First-principles data

Task: estimate the GLLB-SC result for Cu2InAlO4 (C2/m) (+1.6% uniaxial strain along [010], other dimensions held).
Answer: calculated E_g 2.31 eV